| Formula | Case | Functional | Remark | Result |
|---|---|---|---|---|
| clean GaP(001)-2×4 with mixed dimers | reaction InCH3(g) → InCH3* (adsorption of a growth species), 2.36 nm² cell | r²SCAN+rVV10 | a bond of the slab itself opens; its k-points omit Γ, so the gap may be too wide | highest occupied level of the slab (before adsorption, relative to vacuum) -4.89 eV; lowest unoccupied level of the slab (before adsorption, relative to vacuum) -3.41 eV; highest occupied level of the slab (with the molecule adsorbed, relative to vacuum) -4.79 eV; lowest unoccupied level of the slab (with the molecule adsorbed, relative to vacuum) -3.39 eV |
| an O vacancy holding one H in amorphous In-Ga-Zn oxide (In:Ga:Zn = 2:1:3) | - | DD-PBE0 | a learned potential made the glass; not checked against measurements; leaves out sites that trap nothing; some of its traps are shallow in r2SCAN, and may ionise in a larger cell | transition energy E(+1/-1), standard deviation over sites 0.27 eV; standard deviation over sites of the transition level ε(+1/-1), including any exothermic hop at each charge 0.31 eV |
| silicon | Au at a substitutional site complexed with an interstitial H atom (Au_{Si}–Hᵢ), charge +1, spin 1/2, about C1 symmetry, nucleus: Si with 3 Si at 2.33 to 2.36 Å and 1 Au at 2.49 Å, with the most spin | PBEsol on HSE06 geometries | the isotropic part lacks core polarization | ²⁹Si a_iso -69.2 MHz; A_dip(²⁹Si) (A∥ = A_iso + 2A_dip) -23.1 MHz |
| the gas-phase dissociative electron attachment e⁻ + AlCl2(NEtMe) → AlCl2⁻ + NEtMe | - | PBE0-D3(BJ)//ωB97X-D3(BJ) | not checked against measurements | thermodynamic threshold energy at 0 K 1.52 eV |
| bare bixbyite Y2O3(111) | surface Y atom (bonded to 5 O; 0.8 Å below the surface's top heavy atom; one of 12 alike) | r²SCAN+rVV10 | - | shortest Y–O bond 2.18 Å; longest Y–O bond 2.40 Å |
| amorphous In₂O₃ | In atom (bonded to 5 O; 3.00 Å from the defect) at an O vacancy (charge 0; the missing O was bonded to 4 In; nearest metals In at 1.8 Å, In at 2.0 Å, In at 2.6 Å, In at 3.0 Å and In at 3.7 Å) | LAK on r²SCAN geometries | such values missed their lab check, which had only other elements; a learned potential made the glass; it may ionize in a larger cell | QCC C_Q for In-115 302 MHz |
| adsorbed K atom (K_ad) on free-standing monolayer 1T-PtSe₂ | - | hybrid DFT (HSE06) | - | most stable charge state for E_F at midgap 1 e; largest stable q (signed) 1 e; most negative stable charge state 0.00 e |
| gaseous ReO3Cl | name: chlorotrioxorhenium | ωB97X-D3(BJ) | - | zero-point energy 0.315 eV; harmonic wavenumber of the lowest-frequency vibration 198 1/cm; maximum harmonic vibrational wavenumber 1104 1/cm |
| the reaction Cu(hfac)2* → Cu(hfac)* + hfac* on Al-terminated θ-CuAl2(001) precovered with 2.7 C2H5 per nm² | 1.83 nm² cell, hfac: hexafluoroacetylacetonate | rev-vdW-DF2 | this method missed its lab check on clean surfaces' barriers; the surface itself rearranges; DFT didn't follow the whole path | transition-state energy referenced to the vapour-phase reactant -5.40 eV |
| the reaction CCCC* → CCC* + C* on Si-terminated MnP-type RhSi(011) (axes b < a < c) | - | harmonic transition-state theory on r²SCAN+rVV10//rev-vdW-DF2 | the same calculation in rev-vdW-DF2 missed its lab check on barriers | log10 of the rate constant of the forward reaction in s⁻¹ at 200 °C -11.1; log10 of the rate constant of the forward reaction in s⁻¹ at 300 °C -7.0; log10 of the rate constant of the forward reaction in s⁻¹ at 400 °C -4.2; common logarithm of the rate constant of the back reaction in s⁻¹ per site, at 300 °C and unit coverages 4.7 |
| the aqueous equilibrium [WO(O2)(OH)2(H2O)2] ⇌ [WO2(O2)(OH)]⁻ + 2 H2O + H⁺ | ligand, in any protonation state: peroxide | PBE0-D3(BJ)/SMD//B3LYP-D4 with no outer waters and a literature proton hydration energy | the same calculation in ωB97M-V/SMD missed its lab check; the method's mean absolute error on like measurements is 4.1 log units | pKa (25 °C) -2.0 |
| Sc_Al substitutional defect at the 180° DW on (101̄0) in wz-AlN | the zigzag inversion boundary IDB*, at +4% biaxial strain across the polar axis, charge 0, one defect per 94 Å² of wall, wall moving held flat | r²SCAN on r²SCAN+rVV10 geometries | not checked against measurements | barrier to the wall stepping through the defect in the more favourable direction 1.913 eV; E_a for the wall step through the defect, harder direction 2.091 eV; overall energy barrier for the domain wall to pass the defect, easier direction 2.198 eV; overall migration barrier of the domain wall past the defect in the harder direction 2.204 eV; domain-wall motion barrier without the defect, for the same wall area 2.039 eV |
| MoO2Cl2 adsorbed on amorphous HfO2 with 6.7 F per nm² | coverage 0.84 per nm², intact | r²SCAN+rVV10 | one small patch, and a learned potential made the glass; the surface is metastable, as it has a lower form; at best metastable, as a reacted form is lower in r2SCAN+rVV10 | surface deformation energy 0.53 eV; E_def(adsorbate) 0.38 eV; interaction energy between the deformed adsorbate and the deformed surface -2.38 eV; ΔE_c,nl on adsorption (nonlocal dispersion term) -0.39 eV; change in zero-point energy upon adsorption 0.04 eV; largest harmonic wavenumber of the adsorbed species 957 1/cm |
| I atom adsorbed on the Si-terminated NiSi₂(111) surface | - | detailed balance with unit sticking on optB88-vdW//rev-vdW-DF2 | the same calculation in rev-vdW-DF2 missed its lab check on binding energies | log10(k_des/s⁻¹) at 200 °C -12.6; log10(k_des/s⁻¹) at 300 °C -8.0; log10(k_des/s⁻¹) at 400 °C -4.7 |
| gas-phase dissociative ionization e⁻ + GeH3(OtBu) → GeH3⁺ + OtBu + 2 e⁻ | - | ωB97M-V//ωB97X-D3(BJ) | not checked against measurements | thermodynamic threshold energy at 0 K 11.59 eV |
| Ta(N(CH3)2)5(NH2) adsorbed on N-terminated ε-TaN(10-11) | - | r²SCAN+rVV10//rev-vdW-DF2 | the same calculation in rev-vdW-DF2 missed its lab check; some starts fell apart, so it may be short-lived | reaction energy to form it from solid tantalum and gaseous CH₄, NH₃ and H₂ 5.72 eV |
| V_O with added N near the a-Al₂O₃/a-InGa₃Zn₂O₈ interface | 0.8 Å into the amorphous InGa3Zn2O8 from interface 2 | hybrid DFT (HSE06) | one site in one model | M_tot (spin) for charge state +2 1 Bohr magnetons; d_min of the N atom (bond to O, q = +2) 1.386 Å; q_IAO(N), charge state +2 -0.27 e; Hirshfeld spin moment of the N atom carrying the most spin, charge state +2 0.68 Bohr magnetons |
| a-Si₃N₄ surface bearing 4.3 NH₂ groups and 4.3 NH groups per nm² | reaction N-H* + HfCp(NMe2)3 → N-Hf(C5H5)(NMe2)2* + HNMe2 (HfCp(NMe2)3 = (cyclopentadienyl)tris(dimethylamido)hafnium) at a full inhibitor layer of pivalic acid (bound by tBuCOOH + NH2* → C5H9O2* + NH3; 3.4 per nm²), less one molecule per cell,, 1.16 nm² cell, gas at 10 Pa | transition-state theory on rev-vdW-DF2//r²SCAN+rVV10 | not checked against measurements; from a constrained structure, not a true saddle; its edge-sharing tetrahedra may be unusually reactive; one patch of a glass that a learned potential made; the slab has a lower form; with estimated vibrations | Arrhenius activation energy of the reaction from the adsorbed state at 250 °C 4.05 eV; log10 of the rate constant from the adsorbed state in s⁻¹ at 250 °C -28.0; lg of the reactive collision probability at the surface at 250 °C -40.9 |
| 4H-type LaYO₃ | stress-free | r²SCAN+rVV10 | not checked against measurements; the 4H hexagonal cell is probably only metastable; the 4H hexagonal cell is partly reconstructed; the 4H hexagonal cell's phonons weren't tested | energy difference ΔE relative to the perovskite structure 529.5 meV per formula unit |
| amorphous HfOF2 | reaction Hf* + 4 F* + 4 SiCl4(g) → Hf vacancy + HfCl4(g) + 4 SiFCl3(g) at a top Hf atom (originally bonded to 6 F), 1.39 nm² cell | HSE06-D3(BJ)//r²SCAN+rVV10 | r2SCAN+rVV10 missed its lab check on which materials etch; one site of one small amorphous model | net reaction energy per atom removed 1.30 eV |
| bare TiN(100) | reaction Hf(NMe2)3* → Hf(NMe2)2* + NMe2* (further dissociation; following Hf(NMe2)4 → Hf(NMe2)3* + NMe2*; the grafted Hf is bonded to one N of the surface), 1.16 nm² cell | rev-vdW-DF2//r²SCAN+rVV10 | not checked against measurements; its electronic state is in doubt; other bonds change too | backward reaction barrier 0.92 eV |
| amorphous SiO₂ with 4.1 OH/nm² | (cyclopentadienyl)tris(dimethylamido)hafnium adsorbed on a full inhibitor layer of trimethoxy(phenyl)silane (bound by SiPh(OMe)3 + H* → SiC8H11O2* + CH4O; 2.1 per nm²), less one molecule per cell,, 1.45 nm² cell | transition-state theory on optB88-vdW//r²SCAN+rVV10 | not checked against measurements; one patch of a glass that a learned potential made; the reference layer relaxed to a lower form; the slab has a lower form; with estimated vibrations | Arrhenius activation energy for molecular desorption (250 °C) 1.35 eV; log10 of the molecular desorption rate constant in s⁻¹ at 150 °C 3.0; log10 of the molecular desorption rate constant in s⁻¹ at 250 °C 6.1; log10 of the molecular desorption rate constant in s⁻¹ at 350 °C 8.2 |
| perovskite (SrTiO₃)_4 containing 1 substitutional Zr at Ti positions | (001) film at -3% biaxial strain, space group P4 | DFT (LDA) | not checked against measurements; for one orientation of the dopants | strain-induced energy change ΔE from the zero-stress state 66.9 meV per formula unit; in-plane stress (σ_xx + σ_yy)/2 (tensile positive) -8.0 GPa |
| bare CoSi₂(111) slab whose topmost trilayer is Si–Co–Si | surface Co atom (bonded to H and 7 Si; 0.6 Å below the adsorbate-free surface's top heavy atom) beside reacted SiH3(NiPr2) (split into C6H16NSi (on Co and Si) and H (on Co and Si)), coverage 0.91 per nm² | r²SCAN ΔSCF on r²SCAN+rVV10 geometries | its lab check passed, but had no case like this; other products may be lower | binding energy offset of the cobalt 2p3/2 photoemission peak from the substrate's own peak -0.06 eV; Co 2p3/2 CLS in the initial-state approximation, relative to the substrate peak 0.07 eV; final-state (screening) contribution to the Co 2p3/2 binding energy shift from the substrate line -0.13 eV |